Within DFT-HSE06, Cl on Si's site in diamond cubic Si [Fd-3m] (charge 0, spin 1/2, about C1 symmetry, nucleus: Cl with 1 Si at 2.15 Å, part of the defect, 3.02 Å from the atom with the most spin) (remark: may be spin-contaminated; the isotropic part lacks core polarization; in a test radical the isotropic part was over 25% off the all-electron value) is found to have a ³⁵Cl HFC tensor principal component (smallest in magnitude) of 8.79 MHz, a ³⁵Cl principal hyperfine coupling constant of intermediate magnitude of 16.1 MHz and a ³⁵Cl principal hyperfine coupling constant of largest magnitude of 30.9 MHz.